Simulation summary

When polar orthorhombic (Pca21) Hf0.5Zr0.5O2 with Lu on 12.5% of the cation sites and Ta on 12.5% of the cation sites (stress-free, one quasi-random Hf12Zr12Lu4Ta4O64 cell, lowest unconstrained path found for polarization reversal in 32 formula units) is calculated with HSE06 on r2SCAN+rVV10 geometries, the computed band gap (at the transition state) is 5.44 eV.

When Zr_Mo point defect in suspended monolayer 2H-MoS2 is calculated with HSE06 (remark: the spin is unsure; may be a broken-symmetry spin state; such sites, shapes and spins missed their lab check), the net spin moment (charge +1) is 1 μB and the net spin moment (charge 0) is 0.0 μB.

We ran r2SCAN on an O atom (bonded to 1 In and 2 Ga; 3.71 Å from the defect) at interstitial H (charge -1; as a hydroxyl; nearest metals Ga at 2.4 Å, In at 2.5 Å, Zn at 2.6 Å, In at 2.6 Å and Ga at 3.5 Å) in a-InGaZnO4 obtained at a quenching rate of 3 K ps⁻¹ (remark: such values missed their lab check; a learned potential made the glass; metals trap two of the electrons, and in HSE06 such forms are almost never as stable as charge +1; includes a lasting rearrangement of the glass) and found that its quadrupole coupling C_Q of ¹⁷O is 5.95 MHz and its field-gradient asymmetry η is 0.41.

We ran HSE06 on Zr-site Cu (Cu_{Zr}) in HfZrO4 (HZO) (P-1) (alloy with an ordered atomic arrangement) and found that its distance from the Cu atom to its nearest neighbour, O (charge -1) is 1.93 Å, its displacement of the Cu atom from the lattice site (charge -1) is 0.27 Å, its distance from the Cu atom to its nearest neighbour, O (charge -2) is 1.90 Å, its displacement of the Cu atom from the lattice site (charge -2) is 0.68 Å, its distance from the Cu atom to its nearest neighbour, O (charge -3) is 1.95 Å and its displacement of the Cu atom from the lattice site (charge -3) is 0.90 Å.

When an ordered monolayer of the thiol C10H5F17S (R-SH → RS* + H*, R = 1H,1H,2H,2H-perfluorodecyl, H* on a surface anion) on bare wurtzite ZnO(10-10) (1.99 molecules per nm², 1 per cell) is calculated with rev-vdW-DF2 (remark: this kind of calculation missed its lab check), the monolayer thickness (from the uncoated surface's top atom to the molecules', not counting H) is 9.3 Å.

We ran transition-state theory on ωB97M-V//r2SCAN+rVV10 on bis(acetylacetonato)dicarbonylruthenium adsorbed on a full inhibitor layer of (dimethylamino)trimethylsilane (bound by SiMe3(NMe2) + H* → SiC3H9* + C2H7N; 2.8 per nm²) on amorphous SiO2 with 4.1 OH per nm² (1.45 nm² cell, gas at 10 Pa) (remark: not checked against measurements; one patch of a glass that a learned potential made; the slab has a lower form; with estimated vibrations) and found that its log10 of the equilibrium fractional coverage by the intact molecule, ignoring reactions (250 °C) is -6.6.

When Li2AuGa (F-43m) (structure optimized with r2SCAN) is calculated with r2SCAN + Boltzmann transport with a constant mean free path (remark: this method missed its lab check), the apparent carrier density from the size of the mean Hall coefficient at 295 K is 11.5 ×10²² cm⁻³ and the Hall mobility at 295 K per nm of mean free path is 0.606 cm²/(V s).

We ran ωB97X-D3(BJ) on gaseous Ru(C6H6)(C4H6) (name: (benzene)(butadiene)ruthenium) and found that its shortest Ru-C distance (center to ligand) is 2.116 Å, its longest Ru-C distance (center to ligand) is 2.217 Å and its C4H6-Ru-C6H6 angle is 174 degrees.

We ran scalar-relativistic LDA on the fluorine–argon neutral-atom pair in isolation (lowest electronic state found, relative to the separated-atom limit) (remark: not checked against measurements) and found that its interaction energy (0.8 Å apart) is 79.91 eV, its interaction energy (0.9 Å apart) is 46.66 eV, its interaction energy (1 Å apart) is 28.05 eV, its interaction energy (1.1 Å apart) is 17.44 eV, its interaction energy (1.2 Å apart) is 11.17 eV and its interaction energy (1.3 Å apart) is 7.201 eV.

When the gas-phase reaction Co(MeCp)(chd) + NH3 → Co(NH2)(chd) + MeCpH (chd: 1,3-cyclohexadiene) is calculated with ωB97M(2)//PBE0-D3(BJ) (remark: not checked against measurements; far from the other functionals; a ground state's spin is unsure), the reaction enthalpy at 298 K is 372.7 kJ/mol.

When the reaction BCl3* → BCl2* + Cl* on Ni(111) is calculated with harmonic transition-state theory on optB88-vdW//rev-vdW-DF2 (remark: the same calculation in rev-vdW-DF2 missed its lab check on barriers), the log10 of the forward rate constant in s⁻¹ (200 °C) is 12.0, the log10 of the forward rate constant in s⁻¹ (300 °C) is 12.1, the log10 of the forward rate constant in s⁻¹ (400 °C) is 12.2, the log10 of the backward rate constant in s⁻¹ (300 °C, per site at unit coverages) is 5.2 and the log10 of the reaction probability per collision from the gas (300 °C) is 0.0.

We ran HSE06 on r2SCAN geometries on a Ga atom (bonded to 4 O; 3.37 Å from the defect) at an O vacancy holding one H (charge -1; as H on metal; the missing O was bonded to 1 Ga and 3 Zn; nearest metals Ga at 1.6 Å, Zn at 1.6 Å, Ga at 2.0 Å, Ga at 3.2 Å and Ga at 3.3 Å) in In-Ga-Zn oxide (amorphous, 1:3:2 metal atomic ratio) (remark: such values missed their lab check; a learned potential made the glass; it may ionize in a larger cell; metals trap two of the electrons, and in HSE06 such forms are almost never as stable as charge +1) and found that its quadrupole coupling C_Q of ⁷¹Ga is -12.2 MHz.

We ran ωB97M-V//r2SCAN+rVV10 on adsorbed HCl on clean GaN(10-10) (coverage 1.01 per nm², reacted: split into Cl (on Ga) and H (on N), 1 Cl-H bond opened) (remark: not checked against measurements) and found that its reactive adsorption energy from the gas (negative if exothermic) is -3.20 eV.

We ran DD-RSH-CAM on Ga-site Sb (Sb_{Ga}) in GaAl7N8 (Cm) (alloy with an ordered atomic arrangement) and found that its distance from the Sb atom to its nearest neighbour, N (charge +2) is 1.95 Å, its displacement of the Sb atom from the lattice site (charge +2) is 0.01 Å, its distance from the Sb atom to its nearest neighbour, N (charge 0) is 2.04 Å, its displacement of the Sb atom from the lattice site (charge 0) is 0.02 Å, its distance from the Sb atom to its nearest neighbour, N (charge -1) is 2.09 Å and its displacement of the Sb atom from the lattice site (charge -1) is 0.24 Å.

We ran scalar-relativistic r2SCAN on an isolated pair of neutral Kr and Te atoms (lowest electronic state found, positive if the Te end is positive) and found that its dipole moment (0.7 Å apart) is -3.43 D, its dipole moment (0.8 Å apart) is -3.14 D, its dipole moment (0.9 Å apart) is -3.15 D, its dipole moment (1 Å apart) is -3.42 D, its dipole moment (1.1 Å apart) is -3.74 D and its dipole moment (1.2 Å apart) is -3.98 D.

When gaseous InMe3(PH3)⁺ (doublet, cation of: trimethyl(phosphine)indium) is calculated with ωB97X-D3(BJ), the shortest In-C distance (center to ligand) is 2.109 Å, the longest In-C distance (center to ligand) is 2.606 Å, the In-P distance is 2.733 Å, the smallest C-In-C angle is 96 degrees, the largest C-In-C angle is 153 degrees and the smallest C-In-P angle is 92 degrees.